| crystal | case | theory | remark | charge state stable throughout the band gap of Si0.5Ge0.5 [e] |
|---|---|---|---|---|
| a Si dangling bond (backed by three O) with added Cl near the interface of SiO2 on Si0.5Ge0.5(001) strained to Si | 3.2 Å into the amorphous SiO2 from interface 2 | hybrid DFT (HSE06) | one site in one model; shallow levels aren't counted; a lower structure may be missing | 0.00 |